[PBEsol] wurtzite GaN co-doped with Zn (25% of cation sites) and Nb (12.5% of cation sites), stress-free, one quasi-random Ga30Zn12Nb6N48 cell, single domain (remark: not checked against measurements): e33 = 1.08 C/m², e31 = -0.40 C/m², e15 = -0.21 C/m², e31,f = -0.78 C/m²
[HSE06 on r2SCAN geometries (VASP)] Ge (space group Fd3̄m, No. 227), Te replacing Ge at the coherent twin interface with (111) twin plane, charge 0 (remark: not checked against measurements; the reference site may not be converged; the charge may not stay on the guest; a lower structure may be missing): ΔE_seg (site adjacent to the fault plane, nearest position, negative = segregation favored) = -0.114 eV, segregation energy at the lowest-energy site near the fault (negative = bound) = -0.402 eV
[PBEsol ΔSCF on r2SCAN+rVV10 geometries] α-cristobalite SiO₂ (101) with silanol number α_OH = 4.9 nm⁻² (single silanols), surface O atom (bonded to Si, and to Hf of the adsorbate; 0.4 Å below the adsorbate-free surface's top heavy atom) beside the adsorbed product of the step Hf-O-H* + HfCl4 → Hf-O-HfCl3* + HCl (earlier: HfCl4 binds at O-H and loses Cl as HCl, then H2O replaces the grafted group's Cl with OH, releasing HCl (three times)), coverage 0.61 per nm² (remark: its lab check passed, but had no case like this; the product may have lower forms): O 1s binding energy (referenced to the vacuum level of the adsorbate-free surface, calibrated to one measured line) = 537.37 eV, E_B(O 1s) − E_B(substrate O 1s) = -0.57 eV
[LAK on r2SCAN geometries] amorphous indium gallium zinc oxide with an atomic ratio of In:Ga:Zn = 4:2:3, In atom (bonded to 5 O and 1 H; to 5 O without the defect; 2.09 Å from the defect) at interstitial H (charge -1; as H on metal; nearest metals In at 1.7 Å, In at 2.1 Å, Zn at 2.9 Å, Ga at 3.0 Å and In at 3.1 Å) (remark: such values missed their lab check, which had only other elements; a learned potential made the glass; usually not the lowest form at this charge): ¹¹⁵In quadrupolar coupling constant C_Q = -139 MHz
[HSE06 (relaxed in HSE06)] N_O in amorphous In-Zn oxide (In:Zn = 1:1), mean over sites, Fermi level at the conduction band minimum, against ½N2 and ½O2 (remark: a learned potential made the glass; not checked against measurements, and a related check on crystals missed): E_f (q = +1) = 5.17 eV, E_f (q = 0) = 4.69 eV
[ωB97M-V//ωB97X-D3(BJ)] the gas-phase dissociative ionization e⁻ + HfI(NMe2) → HfI⁺ + NMe2 + 2 e⁻ (remark: not checked against measurements; spin-contaminated): 0 K thermochemical limit for the reaction = 10.95 eV
[rev-vdW-DF2] (NH₂ + H)/AlN(101̄0) at full coverage (one NH₂ atop each surface Al, one H atop each surface N), band of the N-H stretch of weakly hydrogen-bonded NH bonded to three Al (one mode per cell) at the reacting site before the step N-H* + Hf(NEtMe)4 → N-Hf(NEtMe)3* + HNEtMe, 0.9 nm² cell: avg. bond length (stretching bonds) = 1.040 Å
[PBEsol] anatase TiO2 with 2 Al for Ti and 1 O vacancy in 8 formula units, lowest arrangement found, (101) film at -2% biaxial strain, space group P-1, the ideal anatase cell's axes (remark: the same calculation in r2SCAN+rVV10 missed its lab check; the anatase cell is partly reconstructed; functionals give different space groups; for one orientation of the dopants; r2SCAN+rVV10 missed a lab check of how strain shifts anatase's soft mode): polar soft-mode frequency ω_SM along a = 564 cm⁻¹, ω_soft (E ∥ b) = 76 cm⁻¹, wavenumber of the soft transverse optical phonon polarised along c = 76 cm⁻¹, soft-mode fraction of the ionic dielectric tensor component ε_ion,aa = 0.22, soft-mode fraction of the ionic dielectric tensor component ε_ion,bb = 0.20, soft-mode fraction of the ionic dielectric tensor component ε_ion,cc = 0.15
[PBE0-D3(BJ)/SMD//B3LYP-D4] cleavage of the Ga–P bond by HCl in water for the Ga(OH)₂(H₂O)-PH₂ cluster model of GaP, 3 further explicit waters, etchant at 1 mol/L, its parts already together, a path on which the metal first binds the new group (remark: this method missed its lab check; the vibrations don't confirm a saddle; includes the metal's uptake of water; the metal may hold too few waters): relative Gibbs energy of TS1 (Ga-Cl formation, 25 °C, separated reactants taken as zero) = -13.3 kJ/mol
[r2SCAN] a-InGaO (In:Ga = 1:2), O atom (neighbours Ga at 1.85 Å (which has 4 O), Ga at 1.87 Å (4 O), Ga at 1.91 Å (4 O); 2.35 Å from the defect) at an O vacancy (charge +2; the missing O was bonded to 4 Ga; nearest metals Ga at 2.1 Å, Ga at 2.1 Å, Ga at 2.1 Å, Ga at 2.2 Å and Ga at 3.3 Å) (remark: not checked against measurements; a learned potential made the glass; without the cell's charged background, about 0.2 eV higher per unit of positive charge; with the core hole its sign may differ): initial-state O 1s core-level shift (CLS) from the mean O binding energy in the defect-free film = 0.91 eV, initial-state O 1s core-level binding energy shift relative to the same atom in the defect-free structure = 0.83 eV
[r2SCAN] lanthanum-doped Hf₀.₅Zr₀.₅O₂ in the polar Pca2_1 phase, La on 6.25% of cation sites with compensating V_O on 1.56% of O sites, stress-free, one quasi-random Hf15Zr15La2O63 cell, lowest unconstrained path found for polarization reversal in 32 formula units (remark: not checked against measurements): ferroelectric switching energy barrier = 45.4 meV per formula unit
[HSE06 on r2SCAN geometries] amorphous indium gallium zinc oxide with an atomic ratio of In:Ga:Zn = 1:4:1, O atom (bonded to 2 Ga and 1 Zn; 3.20 Å from the defect) at an O vacancy holding two H (charge +2; as one H on metal and a hydroxyl; the missing O was bonded to 3 Ga; nearest metals Ga at 1.8 Å, Ga at 2.4 Å, Ga at 2.8 Å, Ga at 2.9 Å and Ga at 3.1 Å) (remark: such values missed their lab check; a learned potential made the glass): electric quadrupole coupling constant C_Q of the O-17 nucleus = 5.12 MHz
[r2SCAN+rVV10] AlCl₃ on W(110) precovered with 0.5 ML O in threefold hollow sites, (2×1) cell, coverage 0.88 per nm², intact (remark: at best metastable, as a reacted form is lower in r2SCAN+rVV10): slab deformation energy = 0.33 eV, E_def(adsorbate) = 0.90 eV, interaction term of the adsorption energy, with adsorbate and surface in their deformed geometries = -3.18 eV, adsorption energy contribution from nonlocal vdW correlation = -0.48 eV, change in zero-point vibrational energy on adsorption = 0.03 eV, highest-frequency harmonic mode of the adsorbate = 707 cm⁻¹
[transition-state theory on optB88-vdW//r2SCAN+rVV10] clean (0001) surface of ruthenium, trichloro(cyclopentadienyl)hafnium adsorbed on a full inhibitor layer of (dimethylamino)trimethylsilane (bound by SiMe3(NMe2) → SiC5H14N* + ½ H2; 1.9 per nm²), 1.57 nm² cell, gas at 10 Pa (remark: not checked against measurements; it binds more strongly between the inhibitors; rates may be too high at low temperature; with estimated vibrations): base-10 logarithm of the equilibrium fractional coverage of the intact adsorbate at 250 °C, without reactions = -8.6
[rev-vdW-DF2] reaction Al(CH3)2(Cp)* → Al(CH3)2* + (Cp)* on Al/Co-terminated CoAl(110) (remark: this method puts whole depositions too far uphill): reaction energy with each species adsorbed separately = -0.57 eV
[PBEsol at r2SCAN's lattice] monoclinic ZrO₂, niobium incorporated on the zirconium sublattice neighboring hydrogen in an interstitial position, charge 0, C1 symmetry, local vibrational mode: the highest of 3, mainly a stretch of Nb-H: harmonic vibrational wavenumber = 1773 cm⁻¹
[PBEsol on r2SCAN geometries] β-Si₃N₄(0001) surface with 6.0 OH/nm² and 6.0 NH/nm², recoil ejection of NH from the surface, kick along the outward normal to the group NH as a whole, which has 2 N-Si bonds to the surface and whose N lies 1.35 Å below the highest atom, 1.50 nm² cell at 0 K (remark: not checked against measurements): unrelaxed removal energy of neutral NH (all atoms fixed) = 7.85 eV
[HISS] monoclinic HfO2 (space group P21/c), Tc on Hf's site, net spin 3 μB at charge 0 and 2 μB at charge -1 (remark: from an extrapolated curve; such barriers missed their lab check, and real ones can be far lower): E_b,n (classical, CC diagram, q = 0 before capture) = 0.49 eV
[r2SCAN + Boltzmann transport] fcc Ir(111) under a thin melt-quenched TaN layer, layer of 45 atoms per nm², mean of 2 samples, 102 Å² surface cell (remark: this method missed its lab check; a learned potential made the layer): drift-momentum loss fraction 1 − p on electron scattering (specular = 0) = 0.749, resistivity increase due to surface scattering times film thickness, per surface, for thick films = 4.39 μΩ cm nm
[HSE06 (relaxed in HSE06)] N_O defect in a-In-Ga-Zn-O with a cation ratio of In:Ga:Zn = 1:2:1, at an O site originally bonded to Ga at 1.84 Å, Ga at 1.87 Å, Zn at 2.33 Å (remark: a learned potential made the glass; not checked against measurements, and a related check on crystals missed; the RPA puts such levels lower in energy; one site in one model): (+/−) thermodynamic transition level below the conduction band edge = 0.93 eV
[r2SCAN] CoSi₂ (space group Fm3̄m, No. 225), fluorite-type structure, under a constant hydrostatic pressure of 8 GPa, in tension along [100], other stresses relaxed, stress and strain counted from the hydrostatic state (remark: run without spin, though a magnetic state lies lower at the highest stress; past the first instability in r2SCAN): ε_trans (⊥ load, ⊥ [010]) at ε_axial = +60% = -10.9 %, ε_trans (⊥ load, ⊥ [010]) at ε_axial = +62.5% = -11.1 %, ε_trans (⊥ load, ⊥ [010]) at ε_axial = +65% = -11.2 %, ε_trans (⊥ load, ⊥ [010]) at ε_axial = +67.5% = -11.4 %, ε_trans (⊥ load, ⊥ [010]) at ε_axial = +70% = -11.4 %
[HSE06 on r2SCAN geometries] a-InZnO (In:Zn = 5:1), O atom (bonded to 3 In and 1 Zn; 2.59 Å from the defect) at an O vacancy holding one H (charge +1; as H on metal; the missing O was bonded to 4 In and 1 Zn; nearest metals Zn at 1.9 Å, In at 2.4 Å, In at 2.6 Å, In at 2.8 Å and In at 2.8 Å) (remark: such values missed their lab check; a learned potential made the glass): electric quadrupole coupling constant C_Q of the O-17 nucleus = 3.83 MHz
[r2SCAN on r2SCAN+rVV10 geometries] amorphous TiO2, one Ar atom, at one cell's lowest site, centred 2.11 Å from the nearest atom of the undisturbed glass, closest contact Ar to O 2.61 Å (remark: not checked against measurements; a learned potential made the glass): solution energy (relative to the free gas, negative if bound) = 1.47 eV
[r2SCAN+rVV10] pyridine adsorbed on bare InP(110), coverage 0.68 per nm², intact: shortest bond length between an N atom of the adsorbate and an In atom of the surface = 2.31 Å